Computed values

compound	space group	case	functional	remark	result
Sn3Zn3Cu6Se4S8	Cm	vacancy on the Cu sublattice, site multiplicity 4, Wyckoff letter b, coordinates 0.16, 0.25, 0.33	HSE06 hybrid DFT	-	(0/-) charge transition level above the VBM 0.05 eV; (0/-) charge transition level below the CBM 0.88 eV
(011) Al2Ba3As4 surface	Pnma	terminated by Ba over As	r2SCAN+rVV10	-	displacement of surface barium atoms away from the middle of the slab -0.20 Å
Al2AsP	P-4m2	Al-site Si	r2SCAN with HSE06 band edges	-	(+/0) charge transition level above the VBM 1.88 eV; (+/0) charge transition level below the CBM 0.04 eV
Mg2Ca2GeSi	P4mm	vacancy on the Mg sublattice	HSE06 hybrid DFT	-	(0/-) charge transition level above the VBM 0.01 eV; (0/-) charge transition level below the CBM 0.48 eV; (-/2-) charge transition level above the VBM 0.04 eV; (-/2-) charge transition level below the CBM 0.45 eV
Co2B	I4/mcm	isolated Si solute atom	r2SCAN meta-GGA	it replaces Co; with a chemical potential of 0.0 eV for the replaced atom	dissolution energy from the elemental solute -0.07 eV
SiSe2	I-42d	vacancy on the Se sublattice, in the growth regime where the defect forms most readily	r2SCAN+rVV10 with HSE06 band edges	-	defect formation energy of the +2 charge state for E_F at the valence band edge 0.37 eV; defect formation energy of the +1 charge state for E_F at the valence band edge 1.65 eV; defect formation energy of the 0 charge state for E_F at the valence band edge 1.49 eV; defect formation energy of the -1 charge state for E_F at the valence band edge 3.84 eV; defect formation energy of the -2 charge state for E_F at the valence band edge 6.49 eV
Zr(PO4)F	C2/c	O on F's site	r2SCAN with HSE06 band edges	further charges may be stable	(0/-) charge transition level above the VBM 1.51 eV; (0/-) charge transition level below the CBM 4.63 eV
(110) AgCsF3 surface	I4/mcm	terminated by half a layer of Cs over F	r2SCAN meta-GGA	-	magnetic moment within the atomic spheres of the uppermost Ag atoms 0.42 μB
Al2BaO4	P6322	vacancy on the O sublattice, 2c position, (x, y, z) = (1/3, 2/3, 0.25)	r2SCAN with HSE06 band edges	further charges may be stable; The perfect crystal gains by a distortion that a defect or a carrier set off in another calculation, so it is probably unstable at 0 K, and these numbers are for the undistorted form	emission FWHM at room temperature for electron capture in charge state +2 0.78 eV
HfZrO4	Pc	Si on Hf's site next to W on Hf's site, an ordered alloy	r2SCAN meta-GGA	some electrons of Si_Hf–W_Hf(-3) may be the host's own; some electrons of Si_Hf(-2) may be the host's own	pair binding energy (> 0 is attractive) for Si_Hf^{2-} + W_Hf^{-} -> (Si_Hf–W_Hf)^{3-} 0.46 eV
rutile GeO2	P42/mnm	pair made of Ge-site As and Ge-site Si	HSE06 hybrid DFT	-	pair binding energy (> 0 is attractive) for p-type limit, E_F = E_v 0.02 eV; pair binding energy (> 0 is attractive) for E_F = E_v + E_g/2 0.02 eV; pair binding energy (> 0 is attractive) for n-type limit, E_F = E_c 0.22 eV; pair binding energy (> 0 is attractive) for neutral pair from neutral constituents 0.02 eV
hexagonal perovskite MgBa3Sb2O9	-	Mg-site Ni	r2SCAN with HSE06 band edges	-	no. of unpaired electrons for defect charge +2 0.00; no. of unpaired electrons for defect charge 0 2; no. of unpaired electrons for defect charge -4 2
CuBSe2	Pna21	Mg on Cu's site, in the growth that favours it most	r2SCAN with HSE06 band edges	-	defect formation energy with E_F halfway between the VBM and CBM 1.98 eV
SiB3	Imma	interstitial H	r2SCAN with HSE06 band edges	further charges may be stable	ZPL energy for hole capture by the -1 charge state 1.66 eV; reorganization energy for hole capture by the q = -1 defect 0.06 eV; E_em (radiative h⁺ capture, initial charge -1) 1.60 eV; photoluminescence linewidth at room temperature for recombination of a valence-band hole with the defect in charge state -1 0.14 eV
ZnCdHg2S4	I-42m	Hg-site La	HSE06 hybrid DFT	-	(+/0) charge transition level above the VBM 1.37 eV; (+/0) charge transition level below the CBM 0.00 eV
CaV0.5Rh0.5O3	Pnma	random-alloy phase	r2SCAN+U	-	ΔH_f -2.50 eV per atom